DFT results

BaSr2CaSb2O (I4mm)
functional: r2SCAN
NLO coefficient d_powder: 11.6 pm/V
largest second-harmonic generation d coefficient for all-parallel polarisations: 16.8 pm/V
Miller coefficient: 0.042 pm/V

Cu4ZrTe4 (copper zirconium telluride) (I-42m, tetragonal)
functional: r2SCAN
NLO coefficient d_powder: 71.7 pm/V
largest second-harmonic generation d coefficient for all-parallel polarisations: 98.0 pm/V
Miller coefficient: 0.088 pm/V